Calculated properties

cubic tricesium antimonide / HSE06+D3 / ΔEf -0.52 eV per atom
KBa2Pd2 (P6_3/mmc), spin polarization neglected / r2SCAN meta-GGA / ΔEf -0.27 eV per atom
CsLa3SnTe3 (Pm-3m) / r2SCAN+rVV10 / ΔEf -1.41 eV per atom
CsTi2As2O (Amm2) / r2SCAN meta-GGA / ΔEf -1.50 eV per atom
Ca2Mg(CN2)3 (R-3c) / r2SCAN+rVV10 / ΔEf -0.95 eV per atom
SrAl2C2 (P-3m1) / r2SCANh / ΔEf -0.23 eV per atom
RbKSn2O3 (R-3m) / r2SCAN+rVV10 / ΔEf -1.62 eV per atom
PtCuZn2 (I4/mmm) / r2SCAN meta-GGA / ΔEf -0.41 eV per atom
BiNiO4 (I4_1md) / r2SCAN meta-GGA / ΔEf -0.90 eV per atom
NaGdCd10O8S4 (P1) / r2SCAN meta-GGA / ΔEf -1.25 eV per atom
Lu2Hf2O7 (C2/m) / r2SCAN meta-GGA / ΔEf -3.72 eV per atom
W3SeS5 (Cmc2_1) / r2SCAN+rVV10 / ΔEf -0.86 eV per atom